DFT results

[RPA+ on r2SCAN's orbitals] GaN, phosphorus hopping between interstitial positions, wurtzite, triply positive (remark: this method missed its lab check): migration barrier in the (0 0 1) plane = 1.11 eV
[CCSD(T) embedded in RPA+] BN, aluminum hopping between interstitial positions, hexagonal, triply positive (remark: this method missed its lab check): migration barrier in the (0 0 1) plane = 0.52 eV